Simulation summary

Within r2SCAN+rVV10, BaPd2Sb [Pmmn] is found to have a Ba 5p electron count per atom (filled states) of 6.0, an occupied Ba 5p band center relative to the Fermi level of -13.93 eV, a Pd 4d electron count per atom (filled states) of 9.5, an occupied Pd 4d band center relative to the Fermi level of -3.02 eV, a Sb 5s electron count per atom (filled states) of 1.6 and an occupied Sb 5s band center relative to the Fermi level of -9.94 eV. monoclinic C₇H₅FO₂ [P2₁/c, no. 14] was studied in r2SCAN+rVV10 shifted to the HSE06 gap, where its direct absorption onset at α = 1 μm⁻¹ equals 4.48 eV, its computed absorption onset relative to the band gap equals 0.14 eV, its direct absorption onset at α = 10 μm⁻¹ equals 4.59 eV, its coefficient of direct absorption for 589 nm light equals 0.00 per μm and its ideal solar cell efficiency η (thickness L = 0.5 μm, direct absorption) equals 0.0 %.